BaNiOsO$_6$ (P312) / DFT (r2SCAN) / incompressibility 79 GPa
ScInTe$_3$ (Cmc2$_1$), start: r²SCAN, carriers: electrons / G0W0 from r²SCAN, with spin-orbit coupling where it matters, averaged at 300 K, over all directions / average electron effective mass (G0W0) 0.47 m₀
Li$_2$SrGeTe$_4$ (I-42m), gap: HSE06, wavelength: 589, thickness: 500 / r²SCAN with independent particles and HSE06's gap, where absorption reaches 1 per μm (remark: 1.25 eV above the gap) / photon energy at which the absorption coefficient reaches 1 μm⁻¹ 2.05 eV
InS (P6$_3$/mmc) / r²SCAN+rVV10 / mass density 4.61 g cm⁻³ / E$_{hull}$ (compound itself excluded from the hull) 13 meV per atom / atomisation energy per atom 3.55 eV atom⁻¹; vs measured: InS (Pnnm): density = 5.18 g/cm³